First-principles data

| Formula | Symmetry | System | Functional | Remark | Result | expt. |
|---|---|---|---|---|---|---|
| Ta2SrLi2Te7 | I4/mmm, no. 139 | - | MACE-MPA-0 (machine-learned potential) | - | lowest optical phonon frequency at Γ (imaginary shown as negative) -49.64 cm-1 | - |
| Co2PtSnO4 | C2/m, no. 12 | - | PET-OMAD-S (machine-learned potential) | - | bulk modulus K 207 GPa | - |
| rutile TiO2 | P42/mnm | - | GGA-PBEsol | doubtful | static dielectric constant 450 | static permittivity 100 (rutile, ceramic) |
| SrMgHfZrO6 | Pmm2 | at 4 GPa | HSE06@PBE | - | computed energy band gap 4.5 eV | - |
| aluminium tantalate | P-4m2, no. 115 | - | PW91 | - | computed energy band gap 3.0 eV | - |
| BFO | R3c, no. 161 | +1% isotropic strain within the (0001) plane | GGA-PBEsol | not the ground state | magnetic moment 0.7 μB/atom | BiFeO3 (perovskite): saturation moment per atom 0.01 μB (in a saturating field, 5 K, weak ferromagnetism of canted antiferromagnet, epitaxial film, SQUID magnetometry) |
| ordered WSe1.75Te0.25 | P3m1, no. 156 | -2.4% isotropic strain within the (0001) plane | PBE+D3(BJ) | - | a 3.226 Å; unit-cell parameter c 26.07 Å; mass density 10.00 g/cm3; mean nearest-neighbour (NN) spacing 2.538 Å; shortest Se nearest-neighbour distance 2.517 Å; distance from selenium to the furthest atom in its first coordination sphere 2.525 Å | - |
| rhombohedral bismuth(III) selenide | R-3m, no. 166 | (0001) plane strained biaxially by +2%, remaining dimensions unchanged | LDA | doubtful: the gap is so narrow that the bands may be crossed or inverted | computed energy band gap 0.0 eV | unstrained Bi2Se3 (tetradymite, R-3m): band gap 0.27 eV (298 K) |
| ordered Hg0.375Zn0.625S | P3m1, no. 156 | +1% isotropic strain within the (0001) plane | MACE-MPA-0 (machine-learned potential) | - | atomic volume 23 Å³ per atom | - |
| PbSi5C5Sn | Cm, no. 8 | - | GGA-PBEsol | doubtful | DOS within ~0.4 eV of EF 0.218 states/eV per atom | - |
| GeScInSe4 | I-4m2, no. 119 | +2% isotropic strain within the (001) plane | revPBE | - | DOS within ~0.2 eV of EF 0.283 states/eV per atom; strain-induced change in total energy 6.897 meV atom⁻¹; avg. in-plane stress (+ = tension) 2.041 GPa | - |
| VTaTi2S8 | Cmm2, no. 35 | +0.5% isotropic strain within the (100) plane | MACE-MPA-0 (machine-learned potential) | - | strain-induced change in total energy 0.510 meV atom⁻¹; avg. in-plane stress (+ = tension) 0.827 GPa | - |